First-principles data

compound & symmetry & functional & result & experimental value \\
\hline
rock-salt sodium fluoride & - & r2SCAN & density 2.88 g/cm³; energy above competing phases -639 meV/atom; cohesive energy 3.93 eV/atom & density 2.802 g/cm³ (NaCl structure), cohesive energy 182 kcal/mol \\
corundum-type In2O3 & R-3c & r2SCAN & density 7.23 g/cm³; energy above competing phases 21 meV/atom; cohesive energy 4.49 eV/atom & density 7.311 g/cm³ (hexagonal); In2O3 (Ia-3): cohesive energy 4.46 eV per atom (heats of formation) \\
tetragonal KNa$_{4}$F$_{5}$ & No. 139 & r2SCAN+U & density 2.72 g/cm³ & - \\
cubic BiRhTe & No. 198 & r2SCAN+D4 & density 10.43 g/cm³; energy above competing phases -81 meV/atom & BiRhTe (pyrite type): density 10.61 g/cm³ (298 K, X-ray density) \\
rhombohedral Cr$_{7}$WO$_{12}$ & No. 148 & r2SCAN+U & density 6.15 g/cm³; energy above competing phases 42 meV/atom & - \\
monoclinic AgTaCl$_{7}$ & No. 12 & r2SCAN+rVV10 & density 3.80 g/cm³; energy above competing phases 23 meV/atom; cohesive energy 3.57 eV/atom & - \\
rhombohedral Ba$_{2}$Cd$_{15}$Zn$_{2}$ & No. 166 & r2SCAN & density 7.71 g/cm³; energy above competing phases 57 meV/atom; cohesive energy 1.38 eV/atom; states at Fermi level 0.38 per eV per atom & - \\
tetragonal cobalt antimonate (CoSb$_{2}$O$_{6}$) & No. 136 & r2SCAN & density 6.53 g/cm³; energy above competing phases -67 meV/atom; cohesive energy 4.50 eV/atom & - \\
orthorhombic thallium monosulfide (TlS) & No. 64 & r2SCAN+rVV10 & density 6.88 g/cm³; cohesive energy 2.96 eV/atom & TlS (tetragonal, I4/mcm): density 7.61 g/cm³ \\
hexagonal Lu$_{3}$Ni$_{2}$Tl$_{4}$ & No. 174 & r2SCAN & density 12.68 g/cm³; cohesive energy 3.71 eV/atom; states at Fermi level 0.302 per eV per atom & - \\
orthorhombic Ca$_{6}$NiCdSn & No. 71 & r2SCAN & density 3.22 g/cm³; energy above competing phases 62 meV/atom; cohesive energy 2.69 eV/atom; states at Fermi level 0.52 per eV per atom & - \\
rhombohedral KLiB$_{2}$O$_{3}$F$_{2}$ & No. 155 & r2SCAN & density 2.59 g/cm³; energy above competing phases 75 meV/atom; cohesive energy 5.54 eV/atom & - \\
orthorhombic CsMoO$_{2}$N & No. 57 & r2SCAN & density 4.34 g/cm³; energy above competing phases 63 meV/atom; cohesive energy 5.02 eV/atom & - \\
rhombohedral Li$_{2}$CrO$_{3}$ & No. 160 & r2SCAN+U & density 3.74 g/cm³; energy above competing phases 153 meV/atom & - \\
hexagonal LaPtGe & No. 189 & r2SCAN & density 10.11 g/cm³; energy above competing phases 29 meV/atom; cohesive energy 5.67 eV/atom; states at Fermi level 0.37 per eV per atom & - \\
orthorhombic CsIClF$_{3}$ & No. 71 & r2SCAN+rVV10 & density 4.07 g/cm³; cohesive energy 2.86 eV/atom & - \\
tetragonal CsF$_{2}$ & No. 139 & r2SCAN & density 4.11 g/cm³; energy above competing phases 42 meV/atom; cohesive energy 2.82 eV/atom & - \\
monoclinic ZrMoI$_{2}$Cl$_{5}$ & No. 13 & r2SCAN+U & density 3.07 g/cm³; energy above competing phases 18 meV/atom & - \\
NiRe2O8 & P-3 & PBE & density 4.88 g/cm³; energy above competing phases -81 meV/atom; cohesive energy 5.65 eV/atom & - \\
orthorhombic Ca$_{2}$ZnBi$_{2}$ & No. 26 & r2SCAN+rVV10 & density 6.49 g/cm³; energy above competing phases 23 meV/atom; cohesive energy 3.01 eV/atom; states at Fermi level 0.04 per eV per atom & - \\
rhombohedral TlFeCl$_{6}$ & No. 148 & r2SCAN+U+rVV10 & density 4.22 g/cm³; energy above competing phases 59 meV/atom & - \\
orthorhombic CsCoF$_{4}$ & No. 63 & r2SCAN+U & density 3.68 g/cm³; energy above competing phases 64 meV/atom & - \\
trigonal Gd$_{3}$IrAuIn & No. 156 & r2SCAN & density 11.48 g/cm³; cohesive energy 4.87 eV/atom; states at Fermi level 0.48 per eV per atom & - \\
tetragonal LiCd$_{2}$ & No. 139 & r2SCAN & density 6.78 g/cm³; energy above competing phases 13 meV/atom; states at Fermi level 0.27 per eV per atom & - \\
La2MnTcO6 & R-3 & r2SCAN+U & density 6.76 g/cm³; energy above competing phases -22 meV/atom & - \\
orthorhombic OsAsS & No. 43 & r2SCAN & density 10.01 g/cm³; energy above competing phases 20 meV/atom; cohesive energy 5.07 eV/atom & OsAsS (arsenopyrite type, P21/c): density 10.07 g/cm³ (298 K, X-ray density) \\
orthorhombic IrO$_{2}$H & No. 58 & optB86b-vdW & density 11.03 g/cm³; energy above competing phases 145 meV/atom & - \\
monoclinic Tl$_{3}$AgSe$_{2}$ & No. 11 & r2SCAN & density 8.20 g/cm³; energy above competing phases 19 meV/atom; cohesive energy 2.73 eV/atom & - \\
orthorhombic ScB$_{2}$C$_{2}$ & No. 55 & PBE & density 3.25 g/cm³; energy above competing phases 43 meV/atom; cohesive energy 6.93 eV/atom; states at Fermi level 0.20 per eV per atom & density 3.35 g/cm³ (from unit cell) \\
triclinic C$_{3}$HS$_{5}$Cl & No. 1 & r2SCAN+D4 & density 2.09 g/cm³; energy above competing phases 250 meV/atom & - \\
wurtzite-derived Mg$_{2}$SbN$_{3}$ & - & r2SCAN & density 4.35 g/cm³; energy above competing phases -14 meV/atom; cohesive energy 3.92 eV/atom & - \\
K2Mn(BO3)2 & R-3m & r2SCAN & density 3.33 g/cm³; energy above competing phases 71 meV/atom; cohesive energy 5.41 eV/atom & - \\